{"formula": "Ge2IrMn2Sc3Sn", "sg": "Amm2", "xc": "DFT (r2SCAN)", "formation energy per atom [eV per atom]": -0.73}
{"formula": "Sn2Sb3O10", "sg": "C2/m", "xc": "SevenNet-l3i5 (machine-learned potential)", "formation energy per atom [eV per atom]": -1.37}
{"formula": "Ga5AsNSb3", "sg": "Cm", "xc": "BEEF-vdW", "remark": "doubtful: it includes the strain energy of another functional's geometry", "formation energy per atom [eV per atom]": -0.05}
{"formula": "PbHg3Se4", "sg": "Pmn21", "xc": "SevenNet-0+D3(BJ) (machine-learned potential)", "formation energy per atom [eV per atom]": -0.21}
{"formula": "Hf2O6PbSr", "sg": "Cm", "xc": "DFT (PBEsol)", "formation energy per atom [eV per atom]": -2.97}
{"formula": "HgSnSr", "sg": "P63mc", "xc": "PET-MAD-S 1.6 (machine-learned potential)", "formation energy per atom [eV per atom]": -0.64}
{"formula": "CuGaMn", "sg": "P-6m2", "xc": "DFT (PBEsol)", "formation energy per atom [eV per atom]": -0.04}
{"formula": "AlHf4P", "sg": "P4/mcc", "xc": "DFT (r2SCAN)", "formation energy per atom [eV per atom]": -0.71}
{"formula": "CSn7", "sg": "P-43m", "xc": "r²SCAN-L", "formation energy per atom [eV per atom]": 0.38}
{"formula": "Ti2Co3Si", "sg": "P63/mmc", "xc": "DFT (r2SCAN)", "formation energy per atom [eV per atom]": -0.52}
{"formula": "Ag2Ba4O", "sg": "P21/m", "xc": "DFT (r2SCAN)", "formation energy per atom [eV per atom]": -0.91}
{"formula": "Cr2GaC", "sg": "R3m", "xc": "DFT (r2SCAN)", "remark": "doubtful: it includes the strain energy of another functional's geometry", "formation energy per atom [eV per atom]": -0.01}
{"formula": "Ag3Au8Ga2", "sg": "Cmmm", "xc": "DFT (r2SCAN)", "formation energy per atom [eV per atom]": -0.06}
{"formula": "AgCuLa2", "sg": "P4/mmm", "xc": "r²SCAN+SOC", "formation energy per atom [eV per atom]": -0.19}
{"formula": "NiO8Re2", "sg": "P-3m1", "xc": "r²SCAN+rVV10", "formation energy per atom [eV per atom]": -1.66}
{"formula": "Al3AsGa2P4", "sg": "Imm2", "xc": "rSCAN", "remark": "doubtful: it includes the strain energy of another functional's geometry", "formation energy per atom [eV per atom]": -0.64}
{"formula": "AgAlAu2", "sg": "P4/mmm", "xc": "SOGGA", "remark": "doubtful: it includes the strain energy of another functional's geometry", "formation energy per atom [eV per atom]": -0.25}
{"formula": "Cr2NbSe6", "sg": "C2/m", "xc": "vdW-DF2", "remark": "doubtful: it includes the strain energy of another functional's geometry", "formation energy per atom [eV per atom]": -0.56}
{"formula": "cubic O3Y2", "lab value": "formation enthalpy -1907 kJ/mol, or -3.953 eV/atom (298 K)", "xc": "optPBE-vdW", "remark": "doubtful: it includes the strain energy of another functional's geometry", "formation energy per atom [eV per atom]": -3.85}
{"formula": "Sn4Zn", "sg": "Ccce", "xc": "hybrid DFT (HSE06)", "remark": "doubtful: it includes the strain energy of another functional's geometry", "formation energy per atom [eV per atom]": 0.15}
{"formula": "Sc2Pd2Sn", "sg": "P4/mbm", "xc": "DFT (PBEsol)", "formation energy per atom [eV per atom]": -0.91}
{"formula": "BaO14Sb4Sr3", "sg": "Amm2", "xc": "DFT (r2SCAN)", "formation energy per atom [eV per atom]": -2.26}
{"formula": "As2Li9Sb", "sg": "Immm", "xc": "RPA@r²SCAN", "formation energy per atom [eV per atom]": -0.77}
{"formula": "ordered Ba0.5Sr0.25Ca0.25", "sg": "R3m", "xc": "DFT (PBEsol)", "formation energy per atom [eV per atom]": 0.03}
{"formula": "CoAuCuSn3", "sg": "P-3m1", "xc": "hybrid DFT (HSE06)", "remark": "doubtful: it includes the strain energy of another functional's geometry", "formation energy per atom [eV per atom]": 0.03}
{"formula": "C2InPTi4", "sg": "P-6m2", "xc": "DFT (r2SCAN)", "formation energy per atom [eV per atom]": -0.99}
{"formula": "GeO4Sr2", "sg": "P21/m", "xc": "DFT (r2SCAN)", "formation energy per atom [eV per atom]": -2.71}
{"formula": "Hf2SZr", "sg": "Cmcm", "xc": "mBEEF", "formation energy per atom [eV per atom]": -0.78}
{"formula": "InZr2", "sg": "P63/mmc", "xc": "vdW-DF3-opt1", "formation energy per atom [eV per atom]": -0.31}
{"formula": "As2BaNbRh", "sg": "I-4m2", "xc": "MACE-MPA-0 (machine-learned potential)", "formation energy per atom [eV per atom]": -0.79}
{"formula": "Fe4P4Ta3V", "sg": "Pm", "xc": "PET-OMat-S (machine-learned potential)", "formation energy per atom [eV per atom]": -0.82}
{"formula": "Ag2Ga2InSn3", "sg": "C222", "xc": "hybrid DFT (HSE06)", "remark": "doubtful: it relaxed to a cell whose proportions differ from the given one's by over 8%", "formation energy per atom [eV per atom]": 0.12}